Relaxed structures from a DFT study of Ni on Ga's site at the Ga core of the 90° Shockley partial in GaAs (F-43m)

They can include metastable forms and reference structures, such as a clean host or a free molecule. Learned potentials proposed many of the starting structures, and made any amorphous part.

The defect in the dipole's cell (As288Ga287Ni, charge -1, net moment 2 μB), relaxed in r2SCAN:
576
Lattice="19.6274 -19.6999 0.0151 21.968 19.6999 -0.0305 0 0 16.0337" pbc="T T T"
As 20.433 -16.826 0.01
Ga 22.728 -15.999 0.011
As 15.68 -13.528 0.011
As 22.627 -13.541 0.007
Ga 18.004 -12.708 0.012
As 10.981 -10.245 0.022
As 17.971 -10.248 0.009
Ga 20.293 -9.433 0.006
As 20.326 -6.975 0.007
As 27.203 -6.994 -0.001
Ga 22.644 -6.153 0.003
Ga 29.507 -6.208 0.019
Ga 8.597 -6.103 0.018
Ga 15.705 -6.126 0.004
As 15.831 -3.671 0.002
As 22.765 -3.692 0.002
As 29.562 -3.748 0.012
As 8.508 -3.647 0.018
Ga 3.809 -2.863 0.015
Ga 18.191 -2.859 0.003
Ga 25.084 -2.863 -0.007
As 18.529 -0.418 0.005
Ga 1.106 0.415 0.022
As 35.444 2.829 0.004
As 21.131 2.873 0
Ga 23.461 3.708 -0.005
Ga 37.757 3.714 -0.012
As 30.601 6.11 0.031
As 16.701 6.181 0.007
As 23.577 6.163 -0.002
Ga 12.164 6.94 0.004
Ga 18.987 6.985 -0.004
Ga 25.906 6.978 0.002
Ga 32.938 6.966 0
As 12.135 9.385 -0.013
As 19.018 9.433 0.001
As 25.945 9.439 -0.002
Ga 14.423 10.192 0.027
Ga 21.312 10.262 -0.007
Ga 28.27 10.267 0.011
As 21.277 12.718 -0.01
As 28.247 12.731 -0.006
Ga 16.683 13.457 -0.009
Ga 23.579 13.544 -0.012
As 23.471 15.999 -0.022
Ga 18.845 16.797 -0.02
As 3.447 -0.414 0.078
Ga 7.915 0.403 0.06
Ga 30.584 3.624 0.085
As 14.401 12.636 0.067
Ga 31.87 -3.019 0.214
Ga 13.881 0.687 0.279
As 32.427 -0.628 0.723
Ga 11.646 0.675 1.324
As 34.721 -0.617 1.742
Ga 12.18 -6.033 1.945
As 12.244 -3.553 1.855
As 28.79 -0.475 1.948
Ga 24.323 0.427 1.933
As 11.125 3.031 1.877
Ga 8.72 6.996 1.941
As 16.982 -16.815 2.011
Ga 19.289 -15.985 2.015
As 19.172 -13.532 2.012
As 26.054 -13.51 1.985
Ga 14.473 -12.738 2.016
Ga 21.481 -12.717 2.009
As 14.467 -10.256 2.01
As 21.442 -10.261 2.007
As 28.311 -10.267 1.986
Ga 30.624 -9.525 1.998
Ga 9.817 -9.379 2.03
Ga 16.803 -9.427 2.015
Ga 23.746 -9.437 2.006
As 30.607 -7.092 2.006
As 16.842 -6.959 2.02
As 23.771 -6.983 2.005
As 9.83 -6.888 2.017
Ga 26.076 -6.177 2
Ga 19.18 -6.148 2.013
As 5.024 -3.667 2.026
As 19.307 -3.688 2.018
As 26.167 -3.719 1.998
Ga 35.103 -3.038 2.007
Ga 21.643 -2.856 2.002
Ga 28.47 -2.935 2.012
Ga 14.684 -2.774 1.981
As 21.97 -0.408 1.985
Ga 17.487 0.425 2.033
Ga 39.27 0.432 1.971
As 4.245 2.871 1.999
As 17.679 2.879 2
As 24.633 2.874 1.987
Ga 34.154 3.578 2.008
Ga 6.505 3.747 1.96
Ni 13.354 3.739 2.008
Ga 19.985 3.695 2.002
Ga 27.004 3.672 1.997
As 13.26 6.063 1.975
As 27.086 6.142 2
As 34.101 6.079 1.995
As 20.117 6.151 2.001
Ga 15.511 6.945 2.003
Ga 29.433 6.95 2.04
Ga 22.423 6.983 2.002
As 15.569 9.393 2.022
As 22.466 9.443 2
As 29.462 9.437 2.014
Ga 17.855 10.223 2.006
Ga 24.78 10.271 2.001
As 17.825 12.677 2.006
As 24.758 12.732 1.995
Ga 20.108 13.517 1.995
Ga 27.077 13.573 2.002
As 20 15.973 1.983
Ga 22.28 16.814 1.98
As 21.955 19.272 1.985
Ga 32.889 -6.31 2.113
Ga 7.346 -2.786 2.064
As 15.194 -0.364 2.07
Ga 4.652 0.423 2.066
As 31.707 2.774 2.137
As 32.853 -3.876 2.238
As 7.034 -0.335 2.205
Ga 31.034 0.398 2.453
As 11.766 -0.342 3.642
Ga 11.198 -2.725 3.915
As 38.072 -0.43 3.914
Ga 27.645 0.406 3.903
Ga 35.69 0.416 3.879
Ga 9.909 3.786 3.87
As 9.859 6.222 3.938
Ga 12.172 6.963 3.944
As 20.442 -16.824 4.017
Ga 22.737 -15.997 4.019
As 15.677 -13.54 4.015
As 22.622 -13.546 4.013
Ga 18.002 -12.716 4.014
Ga 24.918 -12.728 4.003
As 10.982 -10.255 4.027
As 17.973 -10.258 4.013
As 24.869 -10.28 4.006
Ga 27.167 -9.486 3.992
Ga 13.306 -9.378 4.006
Ga 20.294 -9.44 4.01
As 20.329 -6.983 4.01
As 27.16 -7.049 4.003
As 13.325 -6.89 3.984
Ga 29.47 -6.341 4.008
Ga 22.643 -6.154 4.006
Ga 15.682 -6.096 4.02
Ga 8.674 -5.991 4.028
As 29.461 -3.923 4
As 36.233 -3.772 4.03
As 22.761 -3.698 4.003
As 15.777 -3.631 4.029
As 8.702 -3.486 4.032
Ga 3.783 -2.876 4.019
Ga 25.075 -2.876 3.998
Ga 18.16 -2.84 4.018
As 3.443 -0.422 4.018
As 25.347 -0.421 3.973
Ga 1.127 0.42 3.995
Ga 20.866 0.423 4.023
As 28.147 2.831 4.024
As 14.234 2.885 3.987
As 21.143 2.874 3.999
As 35.415 2.86 3.996
As 7.604 3 3.98
Ga 16.529 3.664 4.015
Ga 23.474 3.703 3.993
Ga 37.754 3.702 3.978
As 16.664 6.124 4.002
As 23.591 6.165 3.999
Ga 18.957 6.949 4.002
Ga 25.92 6.989 4.001
Ga 32.94 6.952 4.008
As 12.134 9.407 3.999
As 19.003 9.405 4.005
As 25.967 9.459 4
Ga 14.433 10.18 4.03
Ga 21.298 10.245 4.004
Ga 28.298 10.306 4.01
As 21.267 12.703 3.999
As 28.306 12.79 4
Ga 16.683 13.474 4.017
Ga 23.568 13.531 3.996
As 23.453 15.986 3.987
Ga 18.847 16.816 3.98
As 18.519 -0.4 4.075
Ga 14.062 0.433 4.08
Ga 30.567 3.615 4.132
As 30.595 6.102 4.072
As 14.419 12.614 4.076
Ga 31.669 -3.047 4.241
Ga 8.081 0.61 4.291
As 31.154 -0.641 4.769
Ga 10.319 0.609 5.335
As 28.851 -0.622 5.761
As 34.775 -0.48 5.927
Ga 39.248 0.42 5.928
As 10.941 2.932 5.899
Ga 8.72 6.992 5.949
As 16.959 -16.823 6.016
Ga 19.274 -15.997 6.019
As 19.162 -13.541 6.021
As 26.05 -13.508 6.021
Ga 14.509 -12.697 6.019
Ga 21.473 -12.725 6.018
As 21.433 -10.269 6.017
As 28.311 -10.267 5.997
As 14.485 -10.229 6.006
Ga 30.617 -9.504 6.014
Ga 9.816 -9.386 6.03
Ga 16.819 -9.419 6.014
Ga 23.737 -9.447 6.007
As 30.605 -7.067 6.033
As 16.855 -6.96 6.009
As 23.757 -6.996 6.012
As 9.828 -6.896 6.029
Ga 26.062 -6.206 6.008
Ga 19.19 -6.149 6.013
Ga 12.176 -6.043 6.009
As 26.128 -3.758 6.01
As 4.998 -3.697 6.015
As 19.318 -3.695 6.008
As 12.23 -3.558 6.007
Ga 28.426 -3.028 5.984
Ga 21.653 -2.863 6.009
Ga 35.076 -2.947 6.017
Ga 7.306 -2.806 6.013
As 21.988 -0.416 6.017
Ga 24.304 0.439 5.997
As 4.244 2.877 6.009
As 17.695 2.863 6.012
As 24.617 2.884 6.006
Ga 13.246 3.69 6.008
Ga 20.007 3.683 6.007
Ga 26.972 3.7 6
Ga 34.233 3.694 6.038
Ga 6.516 3.751 6.005
As 13.251 6.146 5.982
As 20.116 6.143 6.005
As 27.075 6.162 6.013
As 34.154 6.157 6.011
Ga 15.545 6.941 6.009
Ga 22.424 6.973 6.003
Ga 29.418 6.977 6.048
As 15.569 9.39 6.034
As 22.464 9.432 6.005
As 29.455 9.454 6.022
Ga 17.86 10.212 6.009
Ga 24.778 10.257 6.004
As 17.835 12.661 6.009
As 24.748 12.716 5.999
Ga 20.111 13.525 6.001
Ga 27.064 13.55 5.997
As 20.002 15.985 5.989
Ga 22.285 16.825 5.989
As 21.972 19.285 5.965
Ga 32.897 -6.298 6.089
Ga 14.645 -2.781 6.065
As 6.752 -0.399 6.095
Ga 4.473 0.414 6.055
Ga 17.323 0.421 6.078
As 32.865 -3.861 6.171
As 14.936 -0.341 6.214
As 31.907 2.826 6.151
Ga 32.549 0.443 6.458
As 10.202 -0.383 7.643
Ga 10.817 -2.767 7.916
As 25.507 -0.42 7.938
Ga 27.898 0.418 7.897
Ga 35.928 0.392 7.882
Ga 9.874 3.768 7.916
As 20.433 -16.825 8.025
Ga 22.728 -15.998 8.022
As 15.68 -13.528 8.027
As 22.626 -13.541 8.022
Ga 18.004 -12.708 8.027
Ga 24.911 -12.684 8.011
As 10.98 -10.247 8.039
As 17.971 -10.248 8.025
As 24.881 -10.239 8.013
Ga 13.315 -9.409 8.015
Ga 20.293 -9.434 8.022
Ga 27.187 -9.443 7.999
As 20.326 -6.975 8.023
As 27.202 -6.993 8.014
As 13.356 -6.939 7.992
Ga 22.644 -6.153 8.018
Ga 29.507 -6.208 8.029
Ga 8.595 -6.109 8.035
Ga 15.708 -6.14 8.021
As 36.225 -3.797 8.004
As 8.504 -3.655 8.034
As 15.837 -3.689 8.017
As 22.765 -3.693 8.017
As 29.561 -3.747 8.026
Ga 3.808 -2.864 8.031
Ga 18.194 -2.868 8.02
Ga 25.084 -2.863 8.009
As 18.538 -0.426 8.02
As 38.223 -0.436 7.966
Ga 1.105 0.416 8.038
Ga 20.856 0.421 8.003
As 35.444 2.829 8.02
As 7.628 2.879 7.998
As 21.145 2.87 8.013
As 28.184 2.858 7.982
As 14.368 2.992 8.037
Ga 16.646 3.744 8.019
Ga 23.471 3.707 8.011
Ga 37.757 3.714 8.005
As 30.6 6.109 8.047
As 9.841 6.203 7.957
As 16.707 6.181 8.019
As 23.579 6.163 8.013
Ga 12.143 6.972 7.978
Ga 18.998 6.984 8.013
Ga 25.907 6.978 8.018
Ga 32.938 6.964 8.017
As 12.131 9.405 7.999
As 19.019 9.433 8.017
As 25.945 9.439 8.015
Ga 14.427 10.196 8.037
Ga 21.314 10.262 8.01
Ga 28.27 10.265 8.027
As 21.277 12.718 8.006
As 28.245 12.729 8.011
Ga 16.684 13.459 8.006
Ga 23.579 13.544 8.004
As 23.471 15.999 7.995
Ga 18.846 16.798 7.996
As 3.445 -0.414 8.094
Ga 7.91 0.399 8.076
Ga 30.584 3.623 8.101
As 14.402 12.638 8.083
Ga 31.87 -3.018 8.23
Ga 13.896 0.612 8.298
As 32.427 -0.627 8.739
Ga 11.648 0.612 9.326
As 34.721 -0.615 9.758
As 12.244 -3.564 9.872
Ga 24.328 0.427 9.95
As 10.968 2.934 9.907
As 16.983 -16.814 10.028
Ga 19.29 -15.984 10.032
As 19.171 -13.532 10.029
As 26.046 -13.507 10.002
Ga 14.472 -12.739 10.033
Ga 21.48 -12.716 10.025
As 14.467 -10.257 10.027
As 21.442 -10.261 10.023
As 28.305 -10.26 10.002
Ga 30.615 -9.512 10.012
Ga 9.816 -9.382 10.047
Ga 16.804 -9.431 10.033
Ga 23.746 -9.436 10.022
As 30.604 -7.083 10.021
As 16.843 -6.965 10.04
As 23.771 -6.983 10.021
As 9.829 -6.891 10.034
Ga 19.181 -6.152 10.03
Ga 26.076 -6.176 10.016
Ga 12.181 -6.043 9.962
As 5.023 -3.667 10.043
As 19.31 -3.693 10.036
As 26.167 -3.718 10.014
Ga 35.103 -3.036 10.024
Ga 21.645 -2.858 10.019
Ga 28.471 -2.935 10.028
Ga 14.692 -2.81 10
As 28.79 -0.476 9.965
As 21.975 -0.41 10.003
Ga 39.27 0.432 9.988
As 4.236 2.871 10.014
As 17.724 2.866 10.023
As 24.638 2.874 10.005
Ga 34.154 3.578 10.025
Ga 20.022 3.695 10.021
Ga 27.008 3.672 10.015
Ga 6.492 3.751 9.975
Ga 13.212 3.819 9.989
As 27.087 6.142 10.017
As 34.1 6.079 10.012
As 13.266 6.238 10.011
As 20.126 6.152 10.018
Ga 8.707 7.006 9.957
Ga 15.571 6.975 10.024
Ga 22.431 6.986 10.018
As 15.578 9.414 10.04
As 22.469 9.445 10.017
As 29.462 9.436 10.031
Ga 17.866 10.234 10.023
Ga 24.782 10.272 10.018
As 17.828 12.684 10.022
As 24.759 12.733 10.012
Ga 20.112 13.521 10.012
Ga 27.077 13.573 10.018
As 20.002 15.976 10
Ga 22.282 16.816 9.997
As 21.955 19.274 10.002
Ga 32.889 -6.308 10.129
Ga 7.346 -2.787 10.081
As 15.217 -0.406 10.087
Ga 4.649 0.423 10.082
Ga 17.505 0.409 10.051
Ga 29.434 6.949 10.057
As 7.031 -0.336 10.222
As 31.707 2.774 10.154
As 32.853 -3.874 10.254
Ga 31.033 0.398 10.469
As 11.758 -0.355 11.657
Ga 11.198 -2.741 11.934
As 38.073 -0.429 11.931
Ga 27.646 0.406 11.921
Ga 35.691 0.416 11.896
Ga 9.856 3.8 11.936
As 20.441 -16.823 12.035
Ga 22.736 -15.996 12.04
As 15.677 -13.54 12.032
As 22.62 -13.545 12.03
Ga 18.002 -12.717 12.032
Ga 24.914 -12.726 12.023
As 10.981 -10.256 12.044
As 17.973 -10.258 12.032
As 24.867 -10.278 12.023
Ga 27.164 -9.481 12.013
Ga 13.306 -9.38 12.024
Ga 20.294 -9.441 12.028
As 20.33 -6.984 12.029
As 27.159 -7.046 12.02
As 13.325 -6.892 12.003
Ga 29.469 -6.339 12.028
Ga 22.644 -6.155 12.024
Ga 15.684 -6.104 12.042
Ga 8.674 -5.993 12.045
As 29.46 -3.922 12.017
As 36.234 -3.769 12.047
As 22.762 -3.699 12.021
As 8.701 -3.488 12.049
Ga 3.784 -2.875 12.036
Ga 25.075 -2.876 12.015
Ga 18.164 -2.847 12.036
As 3.442 -0.421 12.035
As 25.348 -0.422 11.991
Ga 1.126 0.421 12.012
Ga 20.873 0.42 12.041
As 28.148 2.83 12.042
As 14.29 2.863 11.952
As 21.156 2.872 12.023
As 35.415 2.86 12.013
As 7.571 2.997 12.003
Ga 16.581 3.678 12.017
Ga 23.485 3.703 12.013
Ga 37.754 3.702 11.995
As 16.677 6.135 12.027
As 9.845 6.234 11.953
As 23.594 6.165 12.017
Ga 12.138 7.017 12.015
Ga 18.974 6.955 12.021
Ga 25.922 6.99 12.018
Ga 32.939 6.951 12.026
As 12.125 9.445 12.021
As 19.007 9.41 12.023
As 25.968 9.46 12.018
Ga 21.302 10.248 12.021
Ga 28.299 10.306 12.027
As 21.268 12.705 12.016
As 28.306 12.79 12.017
Ga 16.685 13.478 12.035
Ga 23.569 13.532 12.013
As 23.454 15.987 12.004
Ga 18.848 16.818 11.997
As 15.782 -3.64 12.054
As 18.527 -0.406 12.096
Ga 14.061 0.395 12.071
Ga 30.568 3.615 12.15
As 30.595 6.102 12.09
Ga 14.436 10.187 12.053
As 14.42 12.619 12.093
Ga 31.669 -3.046 12.258
Ga 8.078 0.609 12.308
As 31.154 -0.64 12.786
Ga 10.316 0.612 13.353
As 28.852 -0.623 13.779
As 34.775 -0.48 13.944
Ga 39.249 0.42 13.945
As 10.94 2.934 13.913
As 16.959 -16.823 14.033
Ga 19.274 -15.997 14.038
As 19.162 -13.541 14.039
As 26.047 -13.507 14.04
Ga 14.509 -12.696 14.036
Ga 21.473 -12.725 14.037
As 21.434 -10.269 14.035
As 28.309 -10.262 14.015
As 14.486 -10.229 14.024
Ga 9.817 -9.384 14.048
Ga 16.819 -9.419 14.034
Ga 23.737 -9.447 14.027
As 16.856 -6.96 14.032
As 23.757 -6.996 14.03
As 9.829 -6.894 14.047
Ga 26.062 -6.206 14.028
Ga 19.191 -6.149 14.032
Ga 12.177 -6.039 14.028
As 26.128 -3.758 14.028
As 5 -3.696 14.032
As 19.318 -3.695 14.029
As 12.232 -3.554 14.028
Ga 28.426 -3.028 14.003
Ga 21.653 -2.863 14.027
Ga 35.076 -2.946 14.035
Ga 7.308 -2.804 14.032
As 21.988 -0.416 14.038
Ga 24.304 0.439 14.016
As 4.241 2.877 14.032
As 17.689 2.866 14.031
As 24.617 2.884 14.028
Ga 13.242 3.706 13.953
Ga 20.004 3.685 14.022
Ga 26.972 3.701 14.02
Ga 6.512 3.752 14.041
As 20.118 6.145 14.026
As 13.248 6.16 13.996
As 27.075 6.162 14.031
As 34.154 6.157 14.028
Ga 15.545 6.946 14.036
Ga 8.715 6.997 13.981
Ga 22.426 6.974 14.021
As 22.465 9.433 14.023
As 29.456 9.455 14.04
Ga 17.86 10.214 14.028
Ga 24.779 10.258 14.021
As 17.836 12.663 14.026
As 24.749 12.717 14.016
Ga 20.112 13.526 14.018
Ga 27.065 13.551 14.014
As 20.003 15.986 14.006
Ga 22.285 16.826 14.006
As 21.973 19.286 13.982
Ga 30.615 -9.497 14.052
As 30.603 -7.062 14.055
Ga 32.897 -6.297 14.109
Ga 14.645 -2.762 14.078
As 6.753 -0.397 14.114
Ga 4.473 0.414 14.072
Ga 17.321 0.424 14.089
Ga 34.234 3.694 14.055
Ga 29.418 6.978 14.066
As 15.569 9.393 14.054
As 32.865 -3.861 14.189
As 14.93 -0.313 14.23
As 31.907 2.826 14.169
Ga 32.549 0.443 14.476
As 10.212 -0.362 15.669
Ga 10.82 -2.749 15.936
Ga 27.897 0.418 15.915
Ga 35.928 0.392 15.9
Ga 24.913 -12.685 16.033
As 24.882 -10.24 16.032
Ga 13.315 -9.406 16.033
Ga 27.188 -9.445 16.022
As 13.356 -6.934 16.01
As 36.225 -3.798 16.021
As 25.506 -0.421 15.956
As 38.223 -0.437 15.982
Ga 20.848 0.424 16.019
As 7.65 2.881 16.02
As 28.184 2.859 16
As 14.283 3.081 16.02
Ga 16.582 3.743 16.018
Ga 9.909 3.761 15.969
As 9.849 6.201 15.969
